When an O atom (bonded to 2 Ga and 1 Zn; 3.20 Å from the defect) at an O vacancy (charge +2; the missing O was bonded to 1 In and 2 Zn; nearest metals Zn at 2.0 Å, In at 2.2 Å, Zn at 2.4 Å, Ga at 2.7 Å and Ga at 2.7 Å) in am-InGaZnO4 is calculated with HSE06 on r²SCAN geometries (remark: such values missed their lab check; a learned potential made the glass), the ¹⁷O NMR quadrupolar coupling parameter C_Q is 5.92 MHz.
When a substitutional N impurity at the O site complexed with a substitutional W impurity at the Hf site (N_O–W_Hf) in ordered Hf0.5Zr0.5O2 (Pc, No. 7) (polar orthorhombic phase, Hf and Zr in alternate (001) planes, charge 0, spin 1/2, on the O site with 2 Hf and 1 Zr at a mean 2.11 Å, about C1 symmetry, nucleus: Zr with 7 O at 2.04 to 2.28 Å, 3.4 Å from the atom with the most spin) is calculated with PBEsol on HSE06 geometries, the spin-up minus spin-down electron count in the atom's Voronoi cell is 0.013 electrons.
We ran r²SCAN+rVV10 on the etch step Cl(g) → Cl (on its neighbour Si), with none of the surface's bonds parted (the first reaction of Cl• near the Si-Si back bond of (*Si)2(*SiCl)SiCl; doped with As; As in place of a subsurface Si, two bonds from the site) on Cl-terminated Si(100)-(2×1), one Cl per dimer atom (1.18 nm² surface cell) (remark: this method missed its lab check on barriers; a lower path may exist; another bond may react more easily; semilocal DFT tends to lower or remove radicals' barriers; the etchant has already bound at the start; the product is barely a minimum; the saddle covers only part of the step; the saddle may be that of another motion) and found that its Ea,rev is 0.02 eV.
When solid Eu(diglyme)(hfac)3 (crystalline molecular solid, P21/c, 4 formula units per primitive unit cell, crystallographic disorder removed in the model) is calculated with rev-vdW-DF2, the ρ is 2.036 g/cm3 and the lattice constant along the unique axis is 15.353 Å.